| crystal | symmetry | case | theory | remark | result |
|---|---|---|---|---|---|
| rhombohedral arsenic tritelluride | - | ε_biax = +1.6% in the (0001) plane | r2SCAN+D3(BJ) | - | E(ε) − E(0) 3.993 meV atom⁻¹; mean biaxial stress (tension positive) 1.391 GPa |
| Y₁₀PN | P2/m, monoclinic | ε_biax = +1% in the (001) plane | PET-OMat-S (machine-learned potential) | - | E(ε) − E(0) 1.860 meV atom⁻¹; mean biaxial stress (tension positive) 1.014 GPa |
| beta′-molybdenum(VI) oxide | P2₁/c, monoclinic | +2% biaxial strain in (001), no Poisson relaxation | DFT-PBEsol | - | E(ε) − E(0) 2.667 meV atom⁻¹; mean biaxial stress (tension positive) 1.821 GPa |
| ordered Mo₀.₂₅W₀.₇₅ | Immm, orthorhombic | +2% biaxial strain in (010), no Poisson relaxation | EAM (force field) | - | E(ε) − E(0) 25.68 meV atom⁻¹; mean biaxial stress (tension positive) 12.31 GPa |
| Li6YLuAs4 | C2/m | +1% biaxial strain in the (100) plane | DFT (r2SCAN) | - | E(ε) − E(0) 1.612 meV atom⁻¹; mean biaxial stress (tension positive) 1.483 GPa |
| In₃AlP₂As₂ | P3m1, trigonal | -4.5% [11̄00] uniaxial strain, lateral dimensions fixed | DFT (LDA) | - | E(ε) − E(0) 18.69 meV atom⁻¹; uniaxial stress (+ tensile, − compressive) -5.445 GPa |
| AlInN2 | P-4m2 | +2% uniaxial strain along [100] | SOGGA11 | - | E(ε) − E(0) 3.107 meV atom⁻¹; uniaxial stress (+ tensile, − compressive) 3.821 GPa |
| Au2Cu2SnSb | I4mm | +1% biaxial strain in the (001) plane | DFT-PBEsol | doubtful | E(ε) − E(0) 0.681 meV atom⁻¹ |
| LaCuS₂ | P3m1, trigonal | shear strain of +2.25% between the [0001] and [11̄00] directions | BEEF-vdW | - | E(ε) − E(0) 0.563 meV atom⁻¹; stress in shear 0.390 GPa |
| ordered Mg₀.₅Zn₀.₅O | I4₁/amd, tetragonal | -2.4% [001] uniaxial strain, lateral dimensions fixed | DFT-PBEsol | - | E(ε) − E(0) 5.264 meV atom⁻¹; uniaxial stress (+ tensile, − compressive) -7.299 GPa |
| TaPt | P4/nmm, tetragonal | +3% biaxial strain in (100), no Poisson relaxation | PET-OMat-S (machine-learned potential) | - | E(ε) − E(0) 40.92 meV atom⁻¹; mean biaxial stress (tension positive) 12.03 GPa |
| GeSiC | Imm2, orthorhombic | uniaxially strained by +3% along [100] | GFN1-xTB (tight binding) | - | E(ε) − E(0) 7.862 meV atom⁻¹; uniaxial stress (+ tensile, − compressive) 5.547 GPa |